DFT results

According to PET-OMat-S (machine-learned potential), SiC₃ (P4̄m2, tetragonal) (remark: doubtful: the cell and its end members may not have kept one structure) has a mixing energy relative to C and Si in the Fd3̄m structure of 417.9 meV atom⁻¹.